Calculated properties

Task: estimate the HSE06 on r2SCAN geometries result for a Zn atom (neighbours O at 1.88, 2.02, 2.04 and 2.13 Å; H at 1.70 Å; nearest metal Zn at 2.71 Å; 1.7 Å from the defect) at interstitial H (charge 0; as H on metal; nearest metals Zn at 1.7 Å, Zn at 1.7 Å, Zn at 2.6 Å, Zn at 2.7 Å and Zn at 3.0 Å) in amorphous InGaZnO4 (cooled at 270 K/ps) (remark: a learned potential made the glass; the isotropic part lacks core polarization; this form is never the stable one in HSE06).
Answer: a_iso(⁶⁷Zn) -28.3 MHz, ⁶⁷Zn hyperfine principal value (smallest in magnitude) -15.0 MHz, principal ⁶⁷Zn hyperfine coupling constant of intermediate magnitude -27.2 MHz and largest-magnitude principal value of the ⁶⁷Zn hyperfine tensor -42.6 MHz